DFT results

tetragonal Br₅Cs₂In [I4mm] | PBEsol | mean electronic relative permittivity 3.114 | long-wavelength refractive index (mean over directions) 1.765
tetragonal ordered Mg₀.₂Cd₀.₈Se [I4̄], (100)-oriented surface, film thickness 14.4 Å | r2SCAN+D3(BJ) | ionization energy 5.79 eV
monoclinic O₆Ta₂V [C2/m], (010)-oriented surface, film thickness 7.4 Å | TM | ionization energy 3.19 eV
orthorhombic ordered Na₀.₅Li₀.₅YF₄ [Cmcm], O_F center (next to 1 Na and 2 Y), substitution level 1/16 | DD-PBE0 (remark: doubtful) | calculated widest gap near the Fermi level 7.545 eV
orthorhombic Ir₂O₈TiW [Cmm2], neutral V_O center (site 4 of 4), 24-atom simulation cell, with respect to the elemental phases | PBEsol | formation energy 3.95 eV
Sc2Te3 [R-3], (11-20) surface, 10.6 Å film | HSEsol | calculated band gap 1.25 eV
cubic Cs₂F₆KMo [Fm3̄m], neutral V_F center, 30-atom simulation cell, with respect to the elemental phases | r2SCAN+rVV10 (remark: doubtful: it includes the strain energy of another functional's geometry) | formation energy 5.89 eV
delafossite YCuO2 [R-3m], S substituting for O, 1 in 26 | HSE06 | substitution energy 2.79 eV
BrHHfS, In_Hf center in a sheet, substitution level 1/9 | LDA (remark: doubtful: it includes the strain energy of another functional's geometry) | substitution energy 5.14 eV
Ta4CoIr3Ge4 [Pm] | r2SCAN | density 15.13 g/cm³ | mean distance to the nearest neighbour 2.495 Å | lattice constant a 6.414 Å | lattice constant b 3.842 Å | lattice constant c 7.348 Å | β of the conventional cell 90.04 °
tetragonal AlPt₂SrTi [I4̄m2] | OFR2 | density of states within about 0.4 eV of the Fermi level 0.904 states/eV per atom
La3Pt3Ge [P-1], Zn substituting for Ge, 1 in 4 | optB88-vdW | density of states within about 0.4 eV of the Fermi level 0.737 states/eV per atom